{"formula": "CdAgBi", "sg": "P63mc", "xc": "SevenNet-0 (machine-learned potential)", "lowest optical phonon at the zone centre (negative if imaginary) [cm⁻¹]": 30.96}
{"formula": "Ga2Sb2TeS3Se2", "sg": "P1, triclinic", "xc": "PBEsol", "volume [Å³/atom]": 27.7}
{"formula": "GeSi3C6", "sg": "Cm", "case": "at 5 GPa", "xc": "PBEsol", "remark": "without LO-TO splitting", "highest zone-center phonon frequency [cm-1]": 1098}
{"formula": "Nb3W5", "sg": "Pmm2", "xc": "PBEsol", "elastic Debye temperature [K]": 303.2}